Simulation summary

With r2SCAN+rVV10, we obtain for In4Se (1 0 1) (I4/m) (remark: perhaps lowered by a distortion) a surface formation energy of 0.42 J/m2.
With r2SCAN+rVV10, we obtain for Mg3MoN4 (1 2 0) (Pmn21) a surface formation energy of 1.49 J/m2.